Task: estimate the DFT-r2SCAN result for Ga$_{15}$Ir$_{24}$MnLa$_{8}$ (Cmm2, #35) (treated as non-magnetic).
Answer: atomic volume 17.6 Å3/atom

Q: What does DFT-r2SCAN give for TlO$_{2}$H (Pmn2$_{1}$, #31)?
A: The atomic volume is 11.3 Å3/atom.

Q: What does r2SCAN0 give for Sn$_{2}$Ca$_{3}$O$_{7}$ (Cmc2$_{1}$, #36)?
A: The theoretical energy gap is 5.87 eV.

Q: What does DFT-r2SCAN give for ZrYB$_{4}$ (Pmmm, #47)?
A: The ΔH$_{f}$ is -0.83 eV per atom.